Simulation summary

We ran PBEsol on rescaled r2SCAN geometries on a free-standing 0.47 nm diameter [100] nanowire of RuSi (Pm-3m) (4 atoms per repeat, as Ru2Si2) (remark: not checked against measurements) and found that its energy per atom relative to the bulk crystal at 0 K is 1.898 eV/atom and its excess energy per unit nominal surface area at 0 K is 2.86 J/m2.

We ran RPBE on rescaled r2SCAN geometries on an isolated [100] nanowire with a diameter of 1.84 nm, made of RhAl (Pm-3m) (60 atoms per repeat, as Al30Rh30) (remark: not checked against measurements) and found that its energy per atom relative to the bulk crystal at 0 K is 0.352 eV/atom and its excess energy per unit nominal surface area at 0 K is 1.91 J/m2.

We ran RPBE on rescaled PBEsol geometries on a free-standing (100) nanofilm (thickness 1.73 nm) of Co (Fm-3m) (10 atomic layers) (remark: not checked against measurements) and found that its energy per atom relative to the bulk crystal at 0 K is 0.172 eV/atom and its excess energy per unit nominal surface area at 0 K is 2.19 J/m2.

We ran PBEsol on rescaled r2SCAN geometries on an isolated [10-10] nanowire with a diameter of 0.99 nm, made of TaN (P-6m2) (36 atoms per repeat, as Ta18N18) (remark: not checked against measurements) and found that its energy per atom relative to the bulk crystal at 0 K is 1.003 eV/atom and its excess energy per unit nominal surface area at 0 K is 3.71 J/m2.

We ran PBEsol on rescaled r2SCAN geometries on a free-standing 2.95 nm thick (110) film of RuAl (Pm-3m) (14 atomic layers) (remark: not checked against measurements) and found that its energy per atom relative to the bulk crystal at 0 K is 0.142 eV/atom and its excess energy per unit nominal surface area at 0 K is 2.54 J/m2.

We ran PBEsol on rescaled r2SCAN geometries on a free-standing (110) nanofilm (thickness 0.22 nm) of W (Im-3m) (1 atomic layer) (remark: not checked against measurements) and found that its energy per atom relative to the bulk crystal at 0 K is 3.568 eV/atom and its excess energy per unit nominal surface area at 0 K is 4.06 J/m2.

We ran r2SCAN on a free-standing (110) nanofilm (thickness 3.04 nm) of Ta (Im-3m) (13 atomic layers) (remark: not checked against measurements) and found that its energy per atom relative to the bulk crystal at 0 K is 0.189 eV/atom and its excess energy per unit nominal surface area at 0 K is 2.54 J/m2.

We ran r2SCAN on a free-standing (111) nanofilm (thickness 0.67 nm) of Nb (Im-3m) (7 atomic layers) (remark: not checked against measurements; magnetic here, unlike the bulk, perhaps spuriously) and found that its energy per atom relative to the bulk crystal at 0 K is 0.856 eV/atom and its excess energy per unit nominal surface area at 0 K is 2.52 J/m2.

When a free-standing (111) nanofilm (thickness 1.24 nm) of NiSi2 (Fm-3m) (12 atomic layers, both faces Si-terminated and cut 0.78 Å above the next Ni layer) is calculated with r2SCAN (remark: not checked against measurements), the energy per atom relative to the bulk crystal at 0 K is 0.147 eV/atom and the excess energy per unit nominal surface area at 0 K is 1.13 J/m2.

When a free-standing (110) nanofilm (thickness 5.06 nm) of Cu (Fm-3m) (40 atomic layers) is calculated with r2SCAN (remark: not checked against measurements), the energy per atom relative to the bulk crystal at 0 K is 0.051 eV/atom and the excess energy per unit nominal surface area at 0 K is 1.80 J/m2.

We ran RPBE on rescaled r2SCAN geometries on a free-standing (001) nanofilm (thickness 0.35 nm) of Ni2Si (Pnma) (6 atomic layers, both faces Ni-terminated and cut 0.64 Å above the next Si layer) (remark: not checked against measurements) and found that its energy per atom relative to the bulk crystal at 0 K is 0.691 eV/atom and its excess energy per unit nominal surface area at 0 K is 1.75 J/m2.

We ran PBEsol on rescaled r2SCAN geometries on an isolated [0001] nanowire with a diameter of 0.49 nm, made of Ru (P63/mmc) (6 atoms per repeat) (remark: not checked against measurements) and found that its energy per atom relative to the bulk crystal at 0 K is 2.421 eV/atom and its excess energy per unit nominal surface area at 0 K is 3.57 J/m2.

We ran RPBE on rescaled r2SCAN geometries on a free-standing 1.68 nm diameter [111] nanowire of Al3Sc (Pm-3m) (92 atoms per repeat, as Al69Sc23) (remark: not checked against measurements) and found that its energy per atom relative to the bulk crystal at 0 K is 0.356 eV/atom and its excess energy per unit nominal surface area at 0 K is 1.37 J/m2.

We ran PBEsol on rescaled r2SCAN geometries on a free-standing 3.08 nm thick (111) film of Rh (Fm-3m) (14 atomic layers) (remark: not checked against measurements) and found that its energy per atom relative to the bulk crystal at 0 K is 0.133 eV/atom and its excess energy per unit nominal surface area at 0 K is 2.41 J/m2.

We ran RPBE on rescaled r2SCAN geometries on a free-standing 1.07 nm diameter [100] nanowire of Au (Fm-3m) (21 atoms per repeat) (remark: not checked against measurements) and found that its energy per atom relative to the bulk crystal at 0 K is 0.316 eV/atom and its excess energy per unit nominal surface area at 0 K is 0.74 J/m2.

When a free-standing 0.67 nm thick (100) film of NbP (I41md) (4 atomic layers) is calculated with r2SCAN (remark: not checked against measurements), the energy per atom relative to the bulk crystal at 0 K is 0.806 eV/atom and the excess energy per unit nominal surface area at 0 K is 2.69 J/m2.

When a free-standing (110) nanofilm (thickness 4.05 nm) of NiAl (Pm-3m) (20 atomic layers) is calculated with RPBE on rescaled r2SCAN geometries (remark: not checked against measurements), the energy per atom relative to the bulk crystal at 0 K is 0.054 eV/atom and the excess energy per unit nominal surface area at 0 K is 1.44 J/m2.

When a free-standing (110) nanofilm (thickness 1.74 nm) of Ag (Fm-3m) (12 atomic layers) is calculated with PBEsol on rescaled r2SCAN geometries (remark: not checked against measurements), the energy per atom relative to the bulk crystal at 0 K is 0.142 eV/atom and the excess energy per unit nominal surface area at 0 K is 1.18 J/m2.

When a free-standing 0.39 nm thick (001) film of WSi2 (I4/mmm) (3 atomic layers, both faces Si-terminated and cut 1.29 Å above the next W layer) is calculated with RPBE on rescaled r2SCAN geometries (remark: not checked against measurements), the energy per atom relative to the bulk crystal at 0 K is 0.980 eV/atom and the excess energy per unit nominal surface area at 0 K is 2.24 J/m2.

We ran PBEsol on rescaled r2SCAN geometries on an isolated [111] nanowire with a diameter of 0.45 nm, made of RhSi (P213) (10 atoms per repeat, as Rh5Si5) (remark: not checked against measurements; partly reconstructed from the ideal cut) and found that its energy per atom relative to the bulk crystal at 0 K is 1.552 eV/atom and its excess energy per unit nominal surface area at 0 K is 2.18 J/m2.

When a free-standing 1 nm diameter [100] nanowire of Ir (Fm-3m) (21 atoms per repeat) is calculated with r2SCAN (remark: not checked against measurements), the energy per atom relative to the bulk crystal at 0 K is 1.191 eV/atom and the excess energy per unit nominal surface area at 0 K is 3.32 J/m2.

When a free-standing (110) nanofilm (thickness 2.96 nm) of Al (Fm-3m) (21 atomic layers) is calculated with RPBE on rescaled r2SCAN geometries (remark: not checked against measurements), the energy per atom relative to the bulk crystal at 0 K is 0.064 eV/atom and the excess energy per unit nominal surface area at 0 K is 0.92 J/m2.

We ran RPBE on rescaled r2SCAN geometries on an isolated [100] nanowire with a diameter of 0.62 nm, made of TaAs (I41md) (6 atoms per repeat, as Ta3As3) (remark: not checked against measurements) and found that its energy per atom relative to the bulk crystal at 0 K is 0.748 eV/atom and its excess energy per unit nominal surface area at 0 K is 1.05 J/m2.

We ran PBEsol on rescaled r2SCAN geometries on an isolated [10-10] nanowire with a diameter of 0.87 nm, made of Os (P63/mmc) (20 atoms per repeat) (remark: not checked against measurements) and found that its energy per atom relative to the bulk crystal at 0 K is 1.731 eV/atom and its excess energy per unit nominal surface area at 0 K is 4.31 J/m2.